Relaxed structures from a DFT study of the reaction O-H* + Ga(acac)3 → O-Ga(acac)2* + Hacac (first ligand exchange) on hydroxylated β-Ga2O3(010), with 5.8 terminal OH and 5.8 bridging OH per nm²

They can include metastable forms and reference structures, such as a clean host or a free molecule. Learned potentials proposed many of the starting structures, and made any amorphous part.

A slab (Ga48H32O88), relaxed in r2SCAN+rVV10 with the first 64 atoms held:
168
Lattice="11.595 0 0 -2.9132 11.8541 0 0 0 30" pbc="T T F"
H 0.086 2.013 6
H 5.876 2.017 6.003
H 3.481 5.823 6.08
H 9.279 5.826 6.08
H 0.776 6.104 6.14
H 6.575 6.106 6.142
H 3.143 9.469 6.338
H 8.938 9.467 6.337
O 2.661 6.245 6.366
O 8.458 6.245 6.366
O -0.102 5.953 6.536
O 5.697 5.956 6.538
O 8.56 10.249 6.75
O 2.764 10.25 6.752
O -0.211 1.915 6.909
O 5.583 1.913 6.912
H -0.789 7.461 7.334
H 5.008 7.463 7.335
H 4.661 0.448 7.402
H 10.461 0.448 7.402
H -1.98 11.414 7.382
H 3.818 11.414 7.382
H 4.384 3.201 7.571
H 10.173 3.206 7.567
Ga 0.117 4.928 8.009
Ga 5.914 4.929 8.009
Ga 2.827 6.977 7.999
Ga 8.624 6.977 8
O 1.466 0.061 8.066
O 7.262 0.062 8.067
O -1.32 7.886 8.054
O 4.476 7.888 8.054
O 1.3 11.826 8.138
O 7.098 11.827 8.137
O 1.547 3.789 8.156
O 7.344 3.789 8.156
O 4.306 3.982 8.152
O 10.102 3.982 8.155
O 1.374 8.075 8.206
O 7.172 8.075 8.206
Ga 1.709 9.922 8.244
Ga 7.506 9.922 8.244
Ga 1.116 1.959 8.26
Ga 6.912 1.959 8.261
Ga 2.921 4.041 9.534
Ga 8.717 4.042 9.535
Ga 4.236 1.048 9.644
Ga 10.034 1.049 9.644
O 2.686 2.036 9.598
O 8.483 2.036 9.598
O 0.06 5.902 9.586
O 5.857 5.903 9.587
O 2.857 5.961 9.554
O 8.654 5.961 9.554
Ga -0.03 7.827 9.558
Ga 5.768 7.827 9.558
O 0.17 9.834 9.603
O 5.967 9.835 9.604
Ga -1.381 10.825 9.586
Ga 4.416 10.825 9.586
O 2.834 9.941 9.747
O 8.632 9.941 9.747
O 0.026 1.931 9.768
O 5.823 1.93 9.769
O 4.156 3.981 11.048
O -1.291 7.88 11.042
O 4.507 7.885 11.036
O 1.543 3.847 11.134
O 7.339 3.855 11.135
O 9.95 3.99 11.055
Ga -0.03 4.849 11.085
Ga 5.764 4.85 11.085
Ga 2.9 7.01 11.057
Ga 8.696 7.007 11.065
O 1.327 8.008 11.14
O 7.129 8.017 11.138
O 4.274 0.043 11.186
O 10.072 0.052 11.189
Ga 1.325 1.872 11.221
Ga 7.124 1.877 11.219
Ga 1.547 9.986 11.21
Ga 7.342 9.997 11.216
O -1.403 11.816 11.15
O 4.391 11.82 11.153
O 8.571 2.072 12.649
Ga 2.993 4.035 12.565
Ga 8.787 4.056 12.572
O 0.046 5.895 12.605
O 5.849 5.911 12.593
O 2.809 5.953 12.561
O 8.618 5.973 12.586
Ga -0.132 7.811 12.572
Ga 5.676 7.828 12.559
O 0.095 9.792 12.649
O 5.887 9.808 12.648
Ga 4.354 1.049 12.731
Ga 10.148 1.069 12.731
O 2.785 2.053 12.653
O 2.703 9.931 12.734
Ga -1.477 10.798 12.693
Ga 4.312 10.807 12.701
O 0.17 1.93 12.751
O 5.96 1.931 12.751
O 8.499 9.942 12.751
O 4.291 4.018 14.014
O 10.079 4 14.033
O 4.365 7.849 13.994
O -1.428 7.883 14.017
Ga 0.077 4.876 14.137
Ga 5.867 4.919 14.138
Ga 2.779 6.96 14.081
Ga 8.583 6.989 14.113
Ga 1.43 1.885 14.247
Ga 7.226 1.917 14.23
O 1.636 3.893 14.168
O 7.422 3.931 14.17
O 1.226 7.948 14.178
O 7.025 7.97 14.164
Ga 1.442 9.94 14.238
O -1.378 11.816 14.219
O 4.377 11.839 14.235
O 4.318 0.01 14.26
O 10.073 0.059 14.258
Ga 7.251 9.991 14.252
Ga 3.185 4.004 15.529
Ga 8.968 4.029 15.54
Ga -0.346 7.848 15.549
Ga 5.465 7.871 15.499
O 2.863 2.156 15.601
O 8.601 2.176 15.599
O 2.767 5.896 15.601
O 8.576 5.936 15.641
O 0.054 9.7 15.643
O 5.85 9.705 15.607
O 0.146 1.911 15.736
O 0.032 5.948 15.653
O 5.819 5.985 15.677
O 2.814 9.865 15.661
Ga 4.287 1.026 15.8
Ga 10.06 1.09 15.827
O 5.911 1.989 15.756
O 8.543 9.96 15.779
Ga -1.389 10.843 15.799
Ga 4.42 10.837 15.785
H 2.971 9.039 16.167
H 3.212 6.391 16.328
H 9.106 6.436 16.33
H -0.461 5.45 16.363
H 5.27 5.475 16.351
H 0.665 1.528 16.487
H 6.483 1.594 16.452
H 8.001 10.412 16.48
O 4.115 7.82 16.837
O 10.137 4.171 16.973
O 4.265 4.356 17.005
O -1.458 7.573 17.01
H 1.354 10.989 17.121
O 7.156 11.821 17.234
O 1.464 0.047 17.252
O 7.23 0.002 17.284
O 4.318 0.074 17.348
H 4.74 3.592 17.341
H -1.929 8.362 17.294
H 2.356 0.178 17.609
H 6.28 11.784 17.646
H 3.437 11.746 17.68
H 9.746 4.366 17.828
H 4.382 7.869 17.758

A slab (C10Ga49H45O92), relaxed in r2SCAN+rVV10 with the first 64 atoms held:
196
Lattice="11.595 0 0 -2.9132 11.8541 0 0 0 30" pbc="T T F"
H 0.086 2.013 6
H 5.876 2.017 6.003
H 3.481 5.823 6.08
H 9.279 5.826 6.08
H 0.776 6.104 6.14
H 6.575 6.106 6.142
H 3.143 9.469 6.338
H 8.938 9.467 6.337
O 2.661 6.245 6.365
O 8.458 6.245 6.366
O -0.102 5.953 6.536
O 5.697 5.956 6.537
O 2.764 10.25 6.752
O 8.56 10.249 6.75
O -0.211 1.915 6.909
O 5.583 1.913 6.912
H -0.789 7.461 7.335
H 5.008 7.463 7.335
H 4.661 0.448 7.402
H 10.461 0.448 7.402
H -1.98 11.414 7.382
H 3.818 11.414 7.382
H 4.384 3.201 7.571
H 10.173 3.206 7.567
Ga 0.117 4.928 8.009
Ga 5.914 4.929 8.009
Ga 2.827 6.977 7.999
Ga 8.624 6.977 8
O 1.466 0.061 8.066
O 7.263 0.061 8.067
O -1.32 7.886 8.054
O 4.477 7.888 8.054
O 1.3 11.826 8.139
O 7.098 11.827 8.137
O 1.547 3.789 8.156
O 7.344 3.789 8.156
O 4.306 3.982 8.152
O 10.102 3.982 8.155
O 1.374 8.075 8.207
O 7.172 8.075 8.207
Ga 1.709 9.922 8.244
Ga 7.506 9.922 8.243
Ga 1.116 1.959 8.26
Ga 6.912 1.959 8.261
Ga 2.921 4.041 9.534
Ga 8.717 4.042 9.535
Ga 4.236 1.048 9.645
Ga 10.034 1.049 9.644
O 2.686 2.036 9.598
O 8.483 2.036 9.598
O 0.06 5.902 9.586
O 5.857 5.903 9.587
O 2.857 5.961 9.554
O 8.654 5.961 9.555
Ga -0.029 7.827 9.558
Ga 5.768 7.827 9.558
O 0.17 9.835 9.603
O 5.967 9.835 9.604
Ga -1.381 10.825 9.586
Ga 4.416 10.825 9.586
O 2.834 9.941 9.747
O 8.632 9.941 9.747
O 0.026 1.931 9.768
O 5.823 1.93 9.769
O 9.95 3.98 11.046
O -1.292 7.887 11.039
O 4.508 7.872 11.043
O 1.543 3.85 11.142
O 7.342 3.852 11.126
O 4.149 3.988 11.055
Ga -0.034 4.84 11.072
Ga 5.765 4.847 11.082
Ga 2.898 6.999 11.075
Ga 8.699 7.007 11.069
O 1.327 8.01 11.136
O 7.13 8.011 11.143
O 4.394 11.816 11.148
O 4.271 0.044 11.183
O 10.076 0.048 11.189
Ga 1.328 1.875 11.224
Ga 7.129 1.872 11.21
Ga 1.546 9.987 11.205
Ga 7.347 9.99 11.22
O -1.404 11.817 11.157
O 8.578 2.061 12.643
Ga 2.994 4.049 12.579
Ga 8.782 4.052 12.558
O 0.043 5.905 12.574
O 5.851 5.892 12.597
O 2.812 5.967 12.602
O 8.62 5.967 12.586
Ga -0.13 7.819 12.566
Ga 5.677 7.809 12.572
O 5.897 9.789 12.642
Ga 4.351 1.066 12.715
Ga 10.154 1.062 12.733
O 5.958 1.942 12.729
O 2.775 2.065 12.659
O 0.085 9.808 12.653
O 2.701 9.926 12.728
Ga -1.485 10.819 12.713
Ga 4.32 10.788 12.686
O 0.176 1.923 12.755
O 8.502 9.943 12.76
O 4.28 3.992 14.03
O 10.098 4.009 13.999
O 4.404 7.848 14.018
O -1.432 7.86 14.016
O 7.443 3.917 14.142
Ga 0.082 4.909 14.102
Ga 5.867 4.878 14.13
Ga 2.801 7.001 14.129
Ga 8.588 6.953 14.134
O 1.214 7.943 14.148
O 4.282 0.033 14.244
Ga 7.227 1.894 14.207
O 1.625 3.912 14.204
O 7.048 7.953 14.196
Ga 1.43 9.957 14.216
O 4.38 11.822 14.203
O 10.082 0.033 14.255
Ga 1.42 1.904 14.267
Ga 7.241 9.963 14.254
O -1.423 11.833 14.264
Ga 8.994 3.992 15.5
Ga -0.334 7.857 15.531
O 2.82 2.162 15.617
O 8.594 2.165 15.596
Ga 3.193 4.023 15.564
O 0.083 5.969 15.635
Ga 5.492 7.86 15.554
O 0.054 9.696 15.624
O 5.839 9.719 15.594
O 2.804 9.772 15.598
O 0.057 1.922 15.72
O 5.932 1.989 15.69
O 2.84 5.94 15.656
O 5.865 5.935 15.651
O 8.64 5.875 15.667
Ga 10.003 1.016 15.824
Ga 4.297 1.096 15.754
O 8.549 9.947 15.802
Ga -1.38 10.829 15.818
Ga 4.375 10.82 15.77
H -0.087 2.761 16.206
H 6.47 1.546 16.399
H -0.367 5.477 16.361
H 5.364 5.469 16.37
H 3.361 6.405 16.364
H 9.164 6.392 16.352
H 2.38 9.805 16.473
H 7.999 10.372 16.506
O 10.324 4.028 16.856
O -1.449 7.561 16.999
O 4.239 4.273 17.058
O 4.478 7.579 17.062
O 7.154 0.03 17.184
H -1.974 8.333 17.233
O 4.357 0.161 17.315
O 7.15 11.846 17.307
H 1.211 0.631 17.422
H 1.777 7.68 17.395
O -1.18 11.674 17.408
H 4.596 3.48 17.479
H 4.153 8.367 17.517
H 3.424 0.014 17.611
H 7 4.167 17.574
H 6.223 11.735 17.592
H 10.023 3.809 17.743
C 1.629 7.758 18.476
O 2.756 9.836 18.458
Ga 3.003 11.834 18.588
O 5.985 1.981 18.672
C 7.065 4.07 18.664
H 0.671 7.318 18.741
H 2.443 7.18 18.921
C 1.733 9.189 18.905
C 7.037 2.614 19.028
H 7.956 4.582 19.024
H 6.177 4.572 19.053
C 8.122 2.056 19.706
C 0.758 9.723 19.737
O 4.431 11.674 19.918
O 4.565 0.049 20.009
H 8.941 2.713 19.966
H -0.066 9.08 20.014
C 8.221 0.718 20.122
H 7.227 11.705 20.08
C 0.764 11.029 20.25
H 1.782 0.068 20.471
C 9.461 0.267 20.832
C -0.372 11.473 21.121
H 9.972 1.086 21.336
H 6.304 11.33 21.539
H -0.834 10.643 21.652
H 2.883 0.381 21.818

A slab (C10Ga49H45O92), relaxed in r2SCAN+rVV10 with the first 64 atoms held:
196
Lattice="11.595 0 0 -2.9132 11.8541 0 0 0 30" pbc="T T F"
H 0.086 2.013 6
H 5.876 2.017 6.003
H 3.481 5.823 6.08
H 9.279 5.826 6.08
H 0.776 6.104 6.14
H 6.575 6.106 6.142
H 3.143 9.469 6.338
H 8.938 9.467 6.337
O 2.661 6.245 6.365
O 8.458 6.245 6.366
O -0.102 5.953 6.536
O 5.697 5.956 6.537
O 2.764 10.25 6.752
O 8.56 10.249 6.75
O -0.211 1.915 6.909
O 5.583 1.913 6.912
H -0.789 7.461 7.335
H 5.008 7.463 7.335
H 4.661 0.448 7.402
H 10.461 0.448 7.402
H -1.98 11.414 7.382
H 3.818 11.414 7.382
H 4.384 3.201 7.571
H 10.173 3.206 7.567
Ga 0.117 4.928 8.009
Ga 5.914 4.929 8.009
Ga 2.827 6.977 7.999
Ga 8.624 6.977 8
O 1.466 0.061 8.066
O 7.263 0.061 8.067
O -1.32 7.886 8.054
O 4.477 7.888 8.054
O 1.3 11.826 8.139
O 7.098 11.827 8.137
O 1.547 3.789 8.156
O 7.344 3.789 8.156
O 4.306 3.982 8.152
O 10.102 3.982 8.155
O 1.374 8.075 8.207
O 7.172 8.075 8.207
Ga 1.709 9.922 8.244
Ga 7.506 9.922 8.243
Ga 1.116 1.959 8.26
Ga 6.912 1.959 8.261
Ga 2.921 4.041 9.534
Ga 8.717 4.042 9.535
Ga 4.236 1.048 9.645
Ga 10.034 1.049 9.644
O 2.686 2.036 9.598
O 8.483 2.036 9.598
O 0.06 5.902 9.586
O 5.857 5.903 9.587
O 2.857 5.961 9.554
O 8.654 5.961 9.555
Ga -0.029 7.827 9.558
Ga 5.768 7.827 9.558
O 0.17 9.835 9.603
O 5.967 9.835 9.604
Ga -1.381 10.825 9.586
Ga 4.416 10.825 9.586
O 2.834 9.941 9.747
O 8.632 9.941 9.747
O 0.026 1.931 9.768
O 5.823 1.93 9.769
O 4.152 3.982 11.047
O -1.292 7.887 11.037
O 4.505 7.884 11.04
O 1.539 3.849 11.134
O 7.336 3.844 11.135
O 9.946 3.973 11.05
Ga -0.04 4.839 11.072
Ga 5.764 4.847 11.083
Ga 2.896 7.01 11.06
Ga 8.698 7.006 11.067
O 1.329 8.02 11.136
O 7.129 8.015 11.136
O 10.073 0.048 11.187
O 4.275 0.052 11.193
Ga 1.327 1.871 11.221
Ga 7.124 1.867 11.221
Ga 1.548 9.998 11.211
Ga 7.346 9.994 11.214
O -1.402 11.818 11.153
O 4.394 11.812 11.158
Ga 2.985 4.049 12.557
Ga 8.776 4.036 12.569
O 0.039 5.902 12.573
O 5.843 5.898 12.592
O 2.81 5.97 12.574
O 8.616 5.956 12.576
Ga -0.126 7.824 12.561
Ga 5.678 7.814 12.557
O 0.091 9.816 12.646
Ga 4.349 1.063 12.742
Ga 10.152 1.057 12.735
O 0.173 1.915 12.75
O 8.572 2.045 12.66
O 2.775 2.062 12.657
O 5.891 9.801 12.652
O 2.702 9.945 12.748
O 8.505 9.953 12.746
Ga -1.479 10.82 12.71
Ga 4.32 10.809 12.713
O 5.972 1.91 12.753
O 4.27 4.021 14.006
O 10.072 3.996 14.016
O -1.424 7.864 14.005
O 4.389 7.864 14.026
Ga 0.058 4.889 14.094
Ga 5.872 4.886 14.136
Ga 2.792 6.999 14.092
Ga 8.601 6.951 14.113
O 1.224 7.958 14.138
O 7.066 7.965 14.131
O 1.616 3.907 14.165
O 7.438 3.904 14.158
Ga 1.432 9.977 14.23
Ga 7.252 9.959 14.241
O 10.07 0.028 14.264
O 4.288 0.056 14.285
Ga 1.421 1.896 14.259
Ga 7.218 1.88 14.253
O -1.426 11.83 14.263
O 4.374 11.801 14.278
Ga 3.159 4.023 15.498
Ga 8.96 3.997 15.532
Ga -0.31 7.85 15.513
Ga 5.564 7.797 15.485
O 5.839 2.052 15.642
O 8.576 2.147 15.634
O 2.796 2.175 15.622
O 2.772 5.927 15.608
O 5.895 5.939 15.622
O 8.648 5.903 15.65
O 0.072 5.954 15.615
O 5.848 9.644 15.621
O 0.046 9.695 15.59
O 0.041 1.954 15.67
O 2.742 9.835 15.725
Ga 10.015 1.032 15.823
Ga 4.248 1.08 15.845
O 8.551 9.91 15.766
Ga 4.391 10.747 15.807
Ga -1.386 10.82 15.816
H 0.047 2.697 16.296
H -0.402 5.436 16.315
H 3.255 6.384 16.33
H 9.171 6.414 16.332
H 6.156 2.517 16.435
H 2.216 10.231 16.455
H 8.012 10.341 16.475
O 10.281 4.058 16.88
O 4.229 4.178 17.033
O -1.391 7.567 17.01
O 4.544 7.341 17.074
H -1.909 8.35 17.229
O 4.502 0.036 17.299
O 7.281 11.838 17.286
O 4.499 11.495 17.444
O -1.177 11.552 17.444
Ga 5.572 5.522 17.45
O 6.863 4.034 17.617
H 0.983 0.239 17.706
H 9.959 4.328 17.748
H 0.714 11.736 17.701
H 6.4 11.662 17.66
H 3.625 11.804 17.726
H 3.594 4.197 17.813
H 4.364 7.998 17.754
O 7.018 6.75 18.082
H 8.224 1.96 18.18
C 7.658 3.959 18.634
O 2.212 4.399 18.563
H 0.009 6.2 18.706
C 7.862 6.409 18.967
C 8.026 2.578 19.058
O 4.873 5.417 19.244
C 8.166 5.072 19.296
C 1.883 5.356 19.29
H 8.179 8.479 19.389
H -0.104 4.613 19.479
C 0.405 5.576 19.516
H 9.635 7.464 19.507
H 7.159 2.137 19.56
H 8.875 2.557 19.738
C 8.563 7.509 19.703
C 2.773 6.28 19.925
C 4.154 6.28 19.885
H 5.505 7.933 19.959
H 8.842 4.902 20.124
H 0.195 6.079 20.46
H 2.309 7.043 20.536
C 4.919 7.323 20.653
H 8.418 7.391 20.78
H 4.276 7.972 21.246
H 5.637 6.823 21.307

A slab (C10Ga49H45O92), relaxed in r2SCAN+rVV10 with the first 64 atoms held:
196
Lattice="11.595 0 0 -2.9132 11.8541 0 0 0 30" pbc="T T F"
H 0.086 2.013 6
H 5.876 2.017 6.003
H 3.481 5.823 6.08
H 9.279 5.826 6.08
H 0.776 6.104 6.14
H 6.575 6.106 6.142
H 3.143 9.469 6.338
H 8.938 9.467 6.337
O 2.661 6.245 6.365
O 8.458 6.245 6.366
O -0.102 5.953 6.536
O 5.697 5.956 6.537
O 2.764 10.25 6.752
O 8.56 10.249 6.75
O -0.211 1.915 6.909
O 5.583 1.913 6.912
H -0.789 7.461 7.335
H 5.008 7.463 7.335
H 4.661 0.448 7.402
H 10.461 0.448 7.402
H -1.98 11.414 7.382
H 3.818 11.414 7.382
H 4.384 3.201 7.571
H 10.173 3.206 7.567
Ga 0.117 4.928 8.009
Ga 5.914 4.929 8.009
Ga 2.827 6.977 7.999
Ga 8.624 6.977 8
O 1.466 0.061 8.066
O 7.263 0.061 8.067
O -1.32 7.886 8.054
O 4.477 7.888 8.054
O 1.3 11.826 8.139
O 7.098 11.827 8.137
O 1.547 3.789 8.156
O 7.344 3.789 8.156
O 4.306 3.982 8.152
O 10.102 3.982 8.155
O 1.374 8.075 8.207
O 7.172 8.075 8.207
Ga 1.709 9.922 8.244
Ga 7.506 9.922 8.243
Ga 1.116 1.959 8.26
Ga 6.912 1.959 8.261
Ga 2.921 4.041 9.534
Ga 8.717 4.042 9.535
Ga 4.236 1.048 9.645
Ga 10.034 1.049 9.644
O 2.686 2.036 9.598
O 8.483 2.036 9.598
O 0.06 5.902 9.586
O 5.857 5.903 9.587
O 2.857 5.961 9.554
O 8.654 5.961 9.555
Ga -0.029 7.827 9.558
Ga 5.768 7.827 9.558
O 0.17 9.835 9.603
O 5.967 9.835 9.604
Ga -1.381 10.825 9.586
Ga 4.416 10.825 9.586
O 2.834 9.941 9.747
O 8.632 9.941 9.747
O 0.026 1.931 9.768
O 5.823 1.93 9.769
O 4.15 3.982 11.046
O 9.946 3.981 11.049
O -1.294 7.877 11.041
O 4.506 7.878 11.042
O 1.541 3.849 11.13
O 7.339 3.851 11.133
Ga -0.036 4.839 11.068
Ga 5.761 4.841 11.073
Ga 2.897 7.002 11.074
Ga 8.694 7.001 11.076
O 1.33 8.011 11.138
O 7.127 8.014 11.141
O 4.276 0.045 11.185
O 10.073 0.048 11.189
Ga 1.331 1.869 11.218
Ga 7.128 1.869 11.22
Ga 1.55 9.989 11.215
Ga 7.347 9.992 11.212
O -1.402 11.814 11.155
O 4.398 11.813 11.158
O 2.775 2.061 12.647
Ga 2.982 4.043 12.559
Ga 8.778 4.045 12.563
O 0.05 5.901 12.57
O 5.849 5.904 12.577
O 2.816 5.96 12.593
O 8.61 5.963 12.599
Ga -0.125 7.817 12.566
Ga 5.669 7.818 12.568
O 0.092 9.79 12.644
Ga 4.354 1.066 12.726
Ga 10.149 1.068 12.731
O 0.17 1.926 12.74
O 5.97 1.927 12.736
O 8.572 2.064 12.66
O 5.887 9.799 12.652
O 2.713 9.927 12.744
O 8.504 9.937 12.746
Ga -1.474 10.805 12.703
Ga 4.317 10.814 12.714
O 4.293 4.012 13.992
O 10.086 4.01 14.005
O -1.408 7.834 14.027
O 4.386 7.841 14.028
Ga 0.083 4.886 14.086
Ga 5.876 4.896 14.099
Ga 2.806 6.944 14.146
Ga 8.596 6.964 14.144
O 4.261 0.021 14.228
Ga 1.411 1.897 14.25
O 1.639 3.909 14.165
O 7.434 3.916 14.177
O 1.255 7.936 14.176
O 7.039 7.945 14.174
Ga 1.463 9.954 14.24
Ga 7.23 9.962 14.226
O 10.059 0.034 14.253
Ga 7.197 1.894 14.261
O -1.444 11.826 14.252
O 4.359 11.827 14.263
Ga 3.228 3.97 15.519
Ga 8.999 3.99 15.514
Ga -0.289 7.84 15.534
Ga 5.497 7.859 15.541
O 0.021 1.966 15.644
O 5.806 1.976 15.621
O 2.783 2.146 15.603
O 8.578 2.161 15.633
O 0.112 5.935 15.615
O 5.895 5.952 15.63
O 0.037 9.687 15.557
O 5.836 9.706 15.594
O 2.877 5.868 15.684
O 8.651 5.89 15.684
O 8.535 9.896 15.724
Ga 4.207 0.995 15.812
Ga 10.005 1.023 15.817
O 2.722 9.915 15.774
Ga -1.401 10.769 15.764
Ga 4.377 10.803 15.816
H 5.69 2.793 16.149
H -0.059 2.756 16.21
H -0.359 5.472 16.346
H 5.486 5.482 16.387
H 3.408 6.368 16.369
H 9.138 6.39 16.392
H 8.007 10.273 16.462
H 2.179 10.423 16.458
O 4.523 3.994 16.886
O 10.311 4.038 16.882
O 4.439 7.547 17.035
O -1.341 7.552 17.026
O 1.476 11.763 17.202
O 10.253 0.02 17.307
H 4.014 8.335 17.391
O -1.327 11.578 17.398
O 4.568 11.603 17.42
H 1.481 3.948 17.629
H 1.621 7.487 17.604
H -1.355 8.287 17.648
H 0.723 0.057 17.691
H 6.645 0.178 17.655
H 4.261 3.468 17.654
H 6.459 11.712 17.691
H 9.997 3.911 17.781
Ga 0.301 11.697 18.643
O 2.982 1.859 18.69
C 1.747 3.879 18.691
C 1.441 7.601 18.679
O 0.371 9.706 18.688
H 2.682 4.422 18.832
H 0.471 7.151 18.885
C 1.421 9.063 19.023
C 1.907 2.433 19.069
H 2.235 7.069 19.201
H 0.954 4.368 19.253
C 2.536 9.61 19.665
C 0.885 1.823 19.801
H 3.358 8.943 19.889
O 1.767 11.84 19.939
H 7.424 0.068 20.128
H 0.023 2.423 20.059
C 2.645 10.935 20.108
O -1.026 11.552 20.087
C 0.94 0.516 20.303
H 7.833 11.264 20.487
C 3.886 11.366 20.832
C 8.489 11.851 21.137
H 4.461 10.522 21.209
H 6.533 0.185 21.647
H 10.814 0.796 21.585
H -2.722 11.183 21.906

A slab (C10Ga49H45O92), relaxed in r2SCAN+rVV10 with the first 64 atoms held:
196
Lattice="11.595 0 0 -2.9132 11.8541 0 0 0 30" pbc="T T F"
H 0.086 2.013 6
H 5.876 2.017 6.003
H 3.481 5.823 6.08
H 9.279 5.826 6.08
H 0.776 6.104 6.14
H 6.575 6.106 6.142
H 3.143 9.469 6.338
H 8.938 9.467 6.337
O 2.661 6.245 6.366
O 8.458 6.245 6.366
O -0.102 5.953 6.536
O 5.697 5.956 6.538
O 8.56 10.249 6.75
O 2.764 10.25 6.752
O -0.211 1.915 6.909
O 5.583 1.913 6.912
H -0.789 7.461 7.334
H 5.008 7.463 7.335
H 4.661 0.448 7.402
H 10.461 0.448 7.402
H -1.98 11.414 7.382
H 3.818 11.414 7.382
H 4.384 3.201 7.571
H 10.173 3.206 7.567
Ga 0.117 4.928 8.009
Ga 5.914 4.929 8.009
Ga 2.827 6.977 7.999
Ga 8.624 6.977 8
O 1.466 0.061 8.066
O 7.262 0.062 8.067
O -1.32 7.886 8.054
O 4.476 7.888 8.054
O 1.3 11.826 8.138
O 7.098 11.827 8.137
O 1.547 3.789 8.156
O 7.344 3.789 8.156
O 4.306 3.982 8.152
O 10.102 3.982 8.155
O 1.374 8.075 8.206
O 7.172 8.075 8.206
Ga 1.709 9.922 8.244
Ga 7.506 9.922 8.244
Ga 1.116 1.959 8.26
Ga 6.912 1.959 8.261
Ga 2.921 4.041 9.534
Ga 8.717 4.042 9.535
Ga 4.236 1.048 9.644
Ga 10.034 1.049 9.644
O 2.686 2.036 9.598
O 8.483 2.036 9.598
O 0.06 5.902 9.586
O 5.857 5.903 9.587
O 2.857 5.961 9.554
O 8.654 5.961 9.554
Ga -0.03 7.827 9.558
Ga 5.768 7.827 9.558
O 0.17 9.834 9.603
O 5.967 9.835 9.604
Ga -1.381 10.825 9.586
Ga 4.416 10.825 9.586
O 2.834 9.941 9.747
O 8.632 9.941 9.747
O 0.026 1.931 9.768
O 5.823 1.93 9.769
O 9.95 3.98 11.046
O -1.292 7.887 11.039
O 4.508 7.872 11.044
O 1.543 3.85 11.143
O 7.341 3.852 11.126
O 4.15 3.988 11.054
Ga -0.033 4.84 11.072
Ga 5.765 4.847 11.081
Ga 2.898 6.999 11.075
Ga 8.699 7.006 11.068
O 1.327 8.011 11.136
O 7.13 8.011 11.142
O 4.395 11.816 11.148
O 4.271 0.044 11.183
O 10.077 0.048 11.189
Ga 1.328 1.874 11.224
Ga 7.129 1.872 11.21
Ga 1.547 9.986 11.204
Ga 7.346 9.99 11.219
O -1.404 11.817 11.158
O 8.578 2.062 12.643
Ga 2.993 4.049 12.579
Ga 8.781 4.052 12.558
O 0.044 5.904 12.574
O 5.851 5.892 12.597
O 2.812 5.967 12.602
O 8.619 5.967 12.586
Ga -0.129 7.819 12.565
Ga 5.677 7.808 12.572
O 5.897 9.79 12.642
Ga 4.351 1.065 12.715
Ga 10.154 1.063 12.732
O 5.958 1.941 12.729
O 2.776 2.064 12.66
O 0.085 9.808 12.653
O 2.702 9.927 12.728
Ga -1.485 10.818 12.714
Ga 4.321 10.788 12.685
O 0.177 1.922 12.755
O 8.502 9.942 12.76
O 4.28 3.992 14.029
O 10.099 4.009 13.998
O 4.404 7.849 14.019
O -1.432 7.86 14.014
O 7.443 3.918 14.142
Ga 0.082 4.909 14.101
Ga 5.867 4.878 14.13
Ga 2.802 7.001 14.129
Ga 8.588 6.953 14.134
O 1.214 7.942 14.148
O 4.283 0.032 14.245
Ga 7.226 1.894 14.207
O 1.626 3.912 14.204
O 7.048 7.954 14.197
Ga 1.43 9.957 14.216
O 4.381 11.822 14.203
O 10.082 0.033 14.254
Ga 1.422 1.903 14.266
Ga 7.241 9.963 14.254
O -1.421 11.832 14.265
Ga 8.995 3.993 15.499
Ga -0.334 7.855 15.529
O 2.821 2.162 15.615
O 8.594 2.166 15.596
Ga 3.193 4.023 15.563
O 0.084 5.967 15.636
Ga 5.493 7.86 15.554
O 0.056 9.694 15.623
O 5.84 9.72 15.596
O 2.804 9.772 15.6
O 0.058 1.922 15.716
O 5.932 1.986 15.691
O 2.84 5.941 15.657
O 5.865 5.935 15.651
O 8.641 5.877 15.666
Ga 10.003 1.018 15.82
Ga 4.297 1.096 15.754
O 8.549 9.945 15.8
Ga -1.378 10.826 15.817
Ga 4.375 10.82 15.77
H -0.081 2.759 16.206
H 6.472 1.535 16.397
H -0.368 5.476 16.361
H 5.363 5.468 16.369
H 3.362 6.406 16.365
H 9.167 6.394 16.351
H 2.378 9.807 16.474
H 8.002 10.371 16.505
O 10.322 4.029 16.857
O -1.452 7.562 16.994
O 4.24 4.271 17.056
O 4.48 7.58 17.064
O 7.149 0.036 17.18
H -1.989 8.333 17.211
O 4.353 0.166 17.321
O 7.16 11.852 17.307
H 1.765 7.676 17.419
O -1.181 11.65 17.418
H 1.185 0.589 17.458
H 4.598 3.478 17.475
H 4.153 8.368 17.515
H 3.421 0.015 17.617
H 6.995 4.17 17.56
H 6.236 11.737 17.597
H 10.022 3.8 17.742
C 1.64 7.757 18.503
O 2.756 9.841 18.458
C 7.064 4.08 18.65
Ga 3.002 11.843 18.587
O 5.984 1.99 18.669
H 0.689 7.313 18.788
H 2.465 7.184 18.933
C 1.747 9.19 18.925
C 7.036 2.625 19.02
H 6.177 4.584 19.039
H 7.957 4.593 19.004
C 8.122 2.069 19.699
C 0.784 9.721 19.776
O 4.434 11.687 19.916
O 4.579 0.055 20.018
H 8.94 2.728 19.958
C 8.221 0.733 20.12
H -0.03 9.074 20.07
H 7.194 11.647 20.106
C 0.791 11.028 20.283
H 1.891 0.206 20.587
C 9.458 0.285 20.838
C -0.32 11.471 21.185
H 10.006 1.115 21.279
H -0.86 10.634 21.622
H 6.286 11.406 21.6
H 2.989 0.267 21.964
